Computed values

Task: estimate the r²SCAN result for interstitial H at the antiphase boundary on (110) in indium(III) phosphide in #216 (with an in-plane translation away from the ideal structure, q = +1) (remark: not checked against measurements).
Answer: segregation energy (on the lowest site in the fault, negative if bound) -0.447 eV

Task: estimate the PBEsol on rescaled r2SCAN geometries (VASP) result for Sc on Ga's site at the antiphase boundary on (110) in GaAs in F-43m (after sliding sideways from the ideal structure, charge 0) (remark: not checked against measurements; the reference site may not be converged).
Answer: segregation energy (on the site nearest the fault plane, negative if bound) 0.708 eV and segregation energy (on the lowest site near the fault, negative if bound) -0.100 eV

Q: What does PBEsol on r2SCAN geometries give for Ge on N's site at the I2 stacking fault on (0001) in gallium(III) nitride in #186 (defect charge of -1) (remark: not checked against measurements)?
A: The segregation energy (on the site nearest the fault plane, negative if bound, from the side of the polar fault on which the guest's energy is lower) is -0.001 eV and the segregation energy (on the lowest site near the fault, negative if bound, from the side of the polar fault on which the guest's energy is lower) is -0.031 eV.

Q: What does RPBE on r2SCAN geometries give for S on Rh's site at the top of the slip by 1/6[11-2] on (111) in rhodium metal in #225 (remark: not checked against measurements; a lower structure may be missing)?
A: The segregation energy (on the site nearest the fault plane, negative if bound) is -0.328 eV.

Task: estimate the PBEsol on rescaled r2SCAN geometries (VASP) result for O on Si's site at the stacking fault (4,1) on (0001) in silicon carbide in #186 (4H polytype, Zhdanov notation read towards the Si face, charge state 0) (remark: not checked against measurements).
Answer: segregation energy (on the site nearest the fault plane, negative if bound, from the bulk's hexagonal site) 0.006 eV and segregation energy (on the lowest site near the fault, negative if bound, from the bulk's hexagonal site) -0.012 eV

Q: What does r²SCAN give for Co on Zn's site at the I1 stacking fault on (0001) in zinc(II) oxide in #186 (defect charge of 0) (remark: not checked against measurements)?
A: The segregation energy (on the site nearest the fault plane, negative if bound) is -0.007 eV and the change in the fault energy per 1% of sites (estimated for a dilute random solution) is -0.2 mJ/m².

Q: What does r2SCAN+rVV10 on rescaled rev-vdW-DF2 geometries give for the Co/Si-terminated CoSi(100) slab with Nb substituted for one of its top-layer Si atoms (remark: the same calculation in rev-vdW-DF2 missed its lab check on pure metals; the slab may have a lower magnetic state)?
A: The segregation energy (from the like site 4.4 Å deep, negative if this site is favored) is -0.57 eV.

Q: What does HSE06 on r2SCAN geometries give for Mn on Cd's site at the I2 stacking fault on (0001) in cadmium sulphide in #186 (defect charge of 0) (remark: not checked against measurements)?
A: The segregation energy (on the site nearest the fault plane, negative if bound) is 0.007 eV and the segregation energy (on the lowest site near the fault, negative if bound) is 0.002 eV.

Q: What does rev-vdW-DF2 give for O in place of one Si atom 3.1 Å below the Ni-terminated δ-Ni2Si(100) surface (axes b < a < c, O relaxes off the site) (remark: this method missed its lab check on pure metals)?
A: The segregation energy (from the like site 3.5 Å deep, negative if this site is favored) is -0.07 eV.

Q: What does RPBE on rescaled r2SCAN geometries (VASP) give for Cu on Al's site at the coherent twin boundary on (111) in Al in Fm-3m (remark: not checked against measurements)?
A: The segregation energy (on the site nearest the fault plane, negative if bound) is 0.024 eV and the segregation energy (on the lowest site near the fault, negative if bound) is -0.014 eV.

Q: What does PBEsol on r2SCAN geometries give for Pd on Cu's site at the top of the slip by 1/2[1-10] on (110) in copper in #225 (remark: not checked against measurements)?
A: The segregation energy (on the site nearest the fault plane, negative if bound) is 0.104 eV and the segregation energy (on the lowest site near the fault, negative if bound) is 0.010 eV.

Q: What does rev-vdW-DF2 give for substitutional Hf at the Ni site 1.7 Å below the Ni/Si-terminated NiSi(111) surface (unit cell with b < a < c, Hf leaves the site during geometry optimization) (remark: this method missed its lab check on pure metals; a host atom moved far off its site; reference state: metastable, as a structure with a displaced host atom lies lower)?
A: The segregation energy (from the like site 4.0 Å deep, negative if this site is favored) is -1.02 eV.

Task: estimate the HSE06 on r2SCAN geometries result for interstitial H at the coherent twin boundary on (111) in cadmium telluride in #216 (rotational twin, charge state +1) (remark: not checked against measurements).
Answer: segregation energy (on the lowest site in the fault, negative if bound, from the side of the polar fault on which the guest's energy is lower) -0.006 eV and segregation energy (on the lowest site near the fault, negative if bound, from the side of the polar fault on which the guest's energy is lower) -0.022 eV

Q: What does r2SCAN (VASP) give for V on Ge's site at the coherent twin boundary on (111) in germanium in #227 (defect charge of +1) (remark: not checked against measurements; the charge may not stay on the guest)?
A: The segregation energy (on the site nearest the fault plane, negative if bound) is 0.011 eV and the segregation energy (on the lowest site near the fault, negative if bound) is -0.016 eV.

Q: What does r²SCAN give for Ni on Al's site at the antiphase boundary on (112) in ruthenium aluminide in #221 (1/2[111̄] translation, with the structure then moved off ideal parallel to the fault plane) (remark: not checked against measurements)?
A: The segregation energy (on the site nearest the fault plane, negative if bound) is -0.752 eV.

Task: estimate the r²SCAN result for Se on C's site at the coherent twin boundary on (111) in C in Fd-3m (charge 0) (remark: not checked against measurements; a lower structure may be missing).
Answer: segregation energy (on the site nearest the fault plane, negative if bound) -0.435 eV and change in the fault energy per 1% of sites (estimated for a dilute random solution) -6.8 mJ/m²

Q: What does HSE06 on r2SCAN geometries (VASP) give for Ga on In's site at the intrinsic stacking fault on (111) in indium(III) arsenide in #216 (defect charge of 0) (remark: not checked against measurements)?
A: The segregation energy (on the site nearest the fault plane, negative if bound) is 0.017 eV and the segregation energy (on the lowest site near the fault, negative if bound) is 0.002 eV.

Task: estimate the r²SCAN result for Hf on Ru's site at the coherent twin boundary on (10-12) in ruthenium metal in #194 (remark: not checked against measurements).
Answer: segregation energy (on the tighter site in the fault plane, negative if bound) 0.235 eV and segregation energy (on the lowest site near the fault, negative if bound) -0.911 eV

Q: What does r²SCAN give for Si on Al's site at the I1 stacking fault on (0001) in aluminum nitride in #186 (defect charge of +1) (remark: not checked against measurements)?
A: The segregation energy (on the site nearest the fault plane, negative if bound, from the side of the polar fault on which the guest's energy is lower) is 0.066 eV and the segregation energy (on the lowest site near the fault, negative if bound, from the side of the polar fault on which the guest's energy is lower) is 0.005 eV.

Task: estimate the PBEsol on r2SCAN geometries result for Re on W's site at the coherent twin boundary on (112) in tungsten in #229 (remark: not checked against measurements).
Answer: segregation energy (on the site nearest the fault plane, negative if bound) -0.163 eV and segregation energy (on the lowest site near the fault, negative if bound) -0.228 eV

Task: estimate the PBEsol on r2SCAN geometries result for Mn on Al's site at the antiphase boundary on (110) in rhodium aluminide in #221 (1/2[11̄1] translation, with the structure then moved off ideal parallel to the fault plane) (remark: not checked against measurements).
Answer: segregation energy (on the site nearest the fault plane, negative if bound) 0.230 eV and segregation energy (on the lowest site near the fault, negative if bound) 0.149 eV

Task: estimate the RPBE on rescaled rev-vdW-DF2 geometries result for Sb in place of one N atom in the top plane of the TiN(100) surface (Sb does not stay on-site when relaxed) (remark: the same calculation in rev-vdW-DF2 missed its lab check on pure metals; reference state: run without spin, though it may be magnetic).
Answer: segregation energy (from the like site 4.3 Å deep, negative if this site is favored) -9.46 eV

Task: estimate the rev-vdW-DF2 result for the Si-terminated NiSi₂(111) surface with one Si atom at 1.4 Å depth replaced by C (C does not stay on-site when relaxed) (remark: this method missed its lab check on pure metals; metastable, as a structure with a displaced host atom lies lower; reference state: a whole plane shifted sideways, so it may depend on the slab's size).
Answer: segregation energy (from the like site 4.6 Å deep, negative if this site is favored) -0.12 eV

Q: What does RPBE on rescaled rev-vdW-DF2 geometries give for a substitutional Cu impurity at a lattice site 2.5 Å beneath the (111) surface of Mo (remark: the same calculation in rev-vdW-DF2 missed its lab check on pure metals; reference state: run without spin, though it may be magnetic)?
A: The segregation energy (from the like site 5.2 Å deep, negative if this site is favored) is -0.02 eV.

Task: estimate the r2SCAN+rVV10 on rescaled rev-vdW-DF2 geometries result for B in place of one Ti atom 4.2 Å below the Si-terminated C49-TiSi2(021) surface (axes a < c < b, B relaxes off the site) (remark: the same calculation in rev-vdW-DF2 missed its lab check on pure metals; the real surface would probably be partly covered by its own adatoms; metastable, as a structure with a displaced host atom lies lower; reference state: a host atom moved far off its site).
Answer: segregation energy (from the like site 4.5 Å deep, negative if this site is favored) 0.31 eV

Task: estimate the PBEsol on r2SCAN geometries result for Hg on Zn's site at the coherent twin boundary on (111) in zinc telluride in #216 (rotational twin, charge state 0) (remark: not checked against measurements).
Answer: segregation energy (on the site nearest the fault plane, negative if bound) -0.014 eV

Q: What does r²SCAN give for Pt on Ni's site at the antiphase boundary on (110) in NiAl in Pm-3m (with a shift of 1/2[1-11], after sliding sideways from the ideal structure) (remark: not checked against measurements)?
A: The segregation energy (on the site nearest the fault plane, negative if bound) is -0.232 eV.

Q: What does r2SCAN (VASP) give for Al on Si's site at the extrinsic stacking fault on (111) in Si in Fd-3m (charge 0, with its carrier, as in a heavily doped crystal) (remark: not checked against measurements)?
A: The segregation energy (on the site nearest the fault plane, negative if bound) is -0.084 eV and the segregation energy (on the lowest site near the fault, negative if bound) is -0.087 eV.

Q: What does BEEF-vdW on rescaled rev-vdW-DF2 geometries give for Cu in place of one Si atom 0.4 Å below the Sc-terminated ScSi(010) surface (axes c < a < b) (remark: the same calculation in rev-vdW-DF2 missed its lab check on pure metals; reference state: run without spin, though it may be magnetic)?
A: The segregation energy (from the like site 5.4 Å deep, negative if this site is favored) is -0.22 eV.

Q: What does PBEsol on rescaled r2SCAN geometries (VASP) give for N on Sb's site at the antiphase boundary on (110) in gallium antimonide in #216 (defect charge of 0) (remark: not checked against measurements)?
A: The segregation energy (on the site nearest the fault plane, negative if bound) is 0.297 eV and the segregation energy (on the lowest site near the fault, negative if bound) is -0.066 eV.

Task: estimate the HSE06 on r2SCAN geometries result for interstitial He at the I1 stacking fault on (0001) in indium(III) nitride in #186 (defect charge of 0) (remark: not checked against measurements).
Answer: segregation energy (on the lowest site in the fault, negative if bound) 0.372 eV and segregation energy (on the lowest site near the fault, negative if bound) -0.001 eV

Q: What does HSE06 on r2SCAN geometries (VASP) give for Cd on Ga's site at the antiphase boundary on (110) in gallium(III) phosphide in #216 (with an in-plane translation away from the ideal structure, q = -1) (remark: not checked against measurements; the reference site may not be converged)?
A: The segregation energy (on the site nearest the fault plane, negative if bound) is 0.264 eV and the segregation energy (on the lowest site near the fault, negative if bound) is -0.163 eV.